Calculated properties

| compound | system | method | remark | infrared band strength per cell, summed over the two in-plane axes [km/mol] |
|---|---|---|---|---|
| (101) surface of α-cristobalite SiO₂ with 4.9 Q³ silanols/nm² | band of the C-C stretch of CH3 bonded to C (mixed with the rock of CH3 bonded to C; the higher in wavenumber of 2 such; one mode per cell) at the reacting site after the step O-HfCl3* + iPrOH → O-HfCl2(OiPr)* + HCl (earlier: HfCl4 binds at O-H and loses Cl as HCl), 1.6 nm² cell | PBEsol | not checked against measurements; another conformer than in r2SCAN+rVV10; the product may have lower forms; rough, from few k-points | 27 |